Calculations on C on Si's site at the stacking fault on (001) in TiSi2 (space group Fddd, No. 70) (displacement vector 1/4[110], lattice parameters b < a < c) with PBEsol on r2SCAN geometries (remark: not checked against measurements; a lower structure may be missing) yield a segregation energy at the site closest to the fault plane (negative = bound) of -0.290 eV.
Calculations on Ag on Al's site at the coherent twin boundary on (111) in Al (space group Fm-3m, No. 225) with r2SCAN (VASP) (remark: not checked against measurements) yield a segregation energy at the site closest to the fault plane (negative = bound) of -0.006 eV and a segregation energy at the lowest-energy site near the fault (negative = bound) of -0.011 eV.
Calculations on N on Si's site at the stacking fault (4,1) on (0001) in SiC (space group P63mc) (4H polytype, Zhdanov numbers counted towards the Si face, charge +1) with HSE06 on r2SCAN geometries (VASP) (remark: not checked against measurements; uncertain by about 0.005 eV from the potential step across the fault) yield an energy change on moving the guest from a bulk cubic site on its lower-energy side of the polar fault to the site nearest the fault plane (negative if bound) of 0.130 eV and an energy change on moving the guest from a bulk cubic site on its lower-energy side of the polar fault to the lowest-energy site near the fault (negative if bound) of -0.019 eV.
Calculations on N on As's site at the antiphase boundary on (110) in GaAs (space group F-43m, No. 216) (after shear displacement parallel to the boundary plane, starting from the ideal structure, defect charge q = 0) with HSE06 on r2SCAN geometries (VASP) (remark: not checked against measurements; the reference site may not be converged) yield a segregation energy at the site closest to the fault plane (negative = bound) of 0.363 eV and a segregation energy at the lowest-energy site near the fault (negative = bound) of -0.194 eV.